Calculated properties

| Crystal | Space group | Case | Functional | Remark | Result |
|---|---|---|---|---|---|
| reactant complex of the gas-phase reaction MoO2Br2 + Si(OH)(CH3)(OSiH3)2 → MoO2(OSi(CH3)(OSiH3)2)Br + HBr | - | singlet; second reactant: a molecular model of a silanol beside a methyl; surface modeled: a low-k organosilicate | ωB97M-V//ωB97X-D3(BJ) | not checked against measurements | enthalpy at 298 K relative to the separated reactants -48.7 kJ/mol |
| gas-phase reaction AlMe2(OCH2CF3) → AlMe2 + OCH2CF3 | - | - | a collision-limit estimate on CCSD(T)//PBE0-D3(BJ) | not checked against measurements | log10 of an upper bound on the high-pressure rate constant in s⁻¹ (200 °C) -37.5; log10 of an upper bound on the high-pressure rate constant in s⁻¹ (300 °C) -27.5; log10 of an upper bound on the high-pressure rate constant in s⁻¹ (400 °C) -20.6 |
| a-InGaZnO (In:Ga:Zn = 1:2:1) | - | O atom (neighbours Ga at 1.86 Å (which has 4 O), Zn at 1.99 Å (4 O), In at 2.24 Å (5 O)), defect-free, melt-quenched sample 3, broadened by 1 eV, energy scale aligned to the experimental peak of ZnO | LAK with a full core hole on r²SCAN geometries | not checked against measurements; a learned potential made the glass | peak cross-section of the O K-edge absorption (1st of 2 peaks) 1.20 Mb; peak cross-section of the O K-edge absorption (2nd of 2 peaks) 0.77 Mb |
| rock salt Al0.67Sc0.33N with P on 8.33% of the anion sites | - | stress-free, Al32Sc16P4N44 SQS supercell, one configuration | LDA | the same calculation in r2SCAN+rVV10 missed its lab check | energy relative to the wurtzite phase 115.8 meV per formula unit |
| H2S adsorbed at the bare (010) face of β-Ga2O3 | - | intact molecule, surface coverage 0.73 nm^-2 | RPBE-D3//r²SCAN+rVV10 | not checked against measurements; the surface is metastable, as it has a lower form; at best metastable, as a reacted form is lower in r2SCAN+rVV10 | adsorption energy (negative if bound) -0.84 eV |
| fluorite-type LuH2 | Fm-3m | r2SCAN structure | PBEsol + Boltzmann transport with a constant mean free path | the same calculation in r2SCAN missed its lab check | apparent carrier density from the size of the mean Hall coefficient at 295 K 45.4 ×10²² cm⁻³; Hall mobility at 295 K per nm of mean free path 0.0988 cm²/(V s) |
| dissociative electron attachment to gas-phase SnF2Br2 yielding F⁻ and SnFBr2 | - | - | r²SCAN-D4//ωB97X-D3(BJ) | not checked against measurements | thermochemical threshold energy at 0 K 1.20 eV |
| Al(CH3CH(CH2)CH3)2Cp adsorbed on Al-terminated RuAl(100) | - | - | rev-vdW-DF2 | - | shortest bond from adsorbate Al to surface Al 2.51 Å; shortest bond from adsorbate Al to surface Ru 2.79 Å; shortest bond from adsorbate C to surface Al 2.10 Å; longest Al-C bond length within the adsorbate 2.35 Å; longest C-C bond length within the adsorbate 1.58 Å |
| a Ge dangling bond (backed by three Ge) near the interface of GeO2 on Ge(001) | - | 1.5 Å into the Ge from interface 2, total charge +1, reaction: Ge-H + H in a bond of the channel → bare Ge + H2 | r²SCAN | one path at one site in one model; not checked against measurements | energy of the transition state relative to the neutral dangling bond alone, H2 in the gas and a hole at the valence edge of Ge 1.46 eV; energy of the final state relative to the neutral dangling bond alone, H2 in the gas and a hole at the valence edge of Ge 0.71 eV |
| ruthenium | Fm-3m, no. 225 | 1/6[11-2](111) slip, εzz = +3% (z ∥ plane normal), enthalpy at the corresponding fixed σzz | r²SCAN | not checked against measurements | unstable stacking fault energy (relaxed only along the normal) 472 mJ/m²; fraction of the slip at the energy's maximum (relaxed only along the normal) 0.48; greatest restoring stress (relaxed only along the normal) 9.97 GPa; fault energy after the whole slip (relaxed only along the normal) -426 mJ/m² |
| the aqueous cleavage of the Si-N bond of SiF3-NH2 (a cluster model of silicon nitride) by HF | - | 3 further explicit waters, etchant at 1 mol/L, associative path | ωB97M-V/SMD//B3LYP-D4 | this method missed its lab check; in ωB97M-V/SMD it lies below a neighboring minimum, so is no barrier from that side | Gibbs energy of the second transition state relative to the separated reactants (H transfer, 25 °C) -13.0 kJ/mol |
| a-InGaZnO (In:Ga:Zn = 1:1:2) | - | Zn atom (bonded to 4 O; 3.63 Å from the defect) at an O vacancy holding one H (charge +1; as H on metal; the missing O was bonded to 1 In, 1 Ga and 2 Zn; nearest metals Zn at 1.9 Å, Ga at 1.9 Å, In at 2.2 Å, Zn at 2.4 Å and In at 3.4 Å) | LAK on r²SCAN geometries | such values missed their lab check; a learned potential made the glass | quadrupole coupling C_Q of ⁶⁷Zn 15.7 MHz |
| dissociation of adsorbed NH2 into adsorbed NH and H on Mo(321) | - | - | optB88-vdW//rev-vdW-DF2 | the same calculation in rev-vdW-DF2 missed its lab check | activation barrier from the adsorbed reactant 1.11 eV |
| third intermediate in the aqueous cleavage of the Si-N bond of SiF3-N(SiH3)2 (a cluster model of silicon nitride) by two HF | - | 3 further explicit waters, etchant at 1 mol/L, its parts already together, associative path; at this point: adduct | ωB97M-V/SMD//B3LYP-D4 | - | Si-N Wiberg bond order (bond to the leaving group) 0.42; intrinsic atomic orbital charge on the central Si 1.97 e; intrinsic atomic orbital charge on the leaving N -1.09 e; Si-O Wiberg bond order (new bond) 0.42 |
| rutile-type TiO2(110) slab with 5.2 HF per nm² adsorbed on its originally bare surface | - | 1.15 nm² surface cell | r²SCAN+rVV10 | a rebuilt layer, which a real surface needn't reach; sensitive to the slab's thickness | mean Bader charge (added H bonded to 1 O) 0.63 e; mean H-O bond length (added H bonded to 1 O) 0.974 Å |
| Ta(HN(CH3)2)(NH)* dissociation to Ta(NH)* + HN(CH3)2* on ε-TaN(10-11) (N-terminated) | - | - | optB88-vdW//rev-vdW-DF2 | the same calculation in rev-vdW-DF2 missed its lab check; the barrier may be too low, as DFT didn't follow the whole path; the barrier may be far too high, as the path may not begin at the reactant's lowest pose | activation barrier from the adsorbed reactant 1.16 eV |